DFT (r2SCAN) gives an AlZnTa(010) slab (Amm2, #38) a surface energy of 2.1 J/m2.
DFT (r2SCAN) predicts that Au6Ca2Si3 (R-3c, #167) has a formation energy of -0.5 eV/atom.
DFT (r2SCAN) gives NdCu2Si2 (I4/mmm) a density of 6.65 g/cm³, an energy above competing phases of -77 meV/atom and a states at Fermi level of 0.24 per eV per atom.
r²SCAN, from the Fermi surface predicts that Fe2GeSi (P4/mmm, #123) has a mean plasma frequency of 3.75 eV.
r²SCAN+rVV10 predicts that GaIn3O6 (R-3, #148) has a density of 7.00 g/cm³, an energy above competing phases of 18 meV/atom and a cohesive energy of 4.76 eV/atom.
DFT (r2SCAN) predicts that GaCaLi4 (Imma, #74) has a net magnetic moment of 0.0 μB/atom.
r²SCAN+rVV10 gives Sn5SbTe4 (I4/m, #87) a bulk modulus of 48 GPa.
DFT (r2SCAN) gives a Pd6MnMg2(100) slab (Pnma, #62) a work function of 4.3 eV.
DFT (r2SCAN) predicts that the (121) surface of SrAu3In3 (Pmmn) has a surface energy of 0.7 J/m2.
Ziman's formula (on r²SCAN's electron-phonon coupling, with PBEsol's spin-orbit correction) predicts that HfSc3N4 (Pm-3m, #221) has a rise of the phonon-limited resistivity with temperature at 300 K in r2SCAN, with any correction for spin-orbit coupling of 0.515 % per K.
DFT (r2SCAN) predicts that Cd4Se3S (Pmn21) has a net magnetic moment of 0.0 μB/atom.
r²SCAN, harmonic gives SnCu3 (P63/mmc, #194) a root-mean-square displacement of Sn along one axis at 298 K by r2SCAN of 0.0861 Å.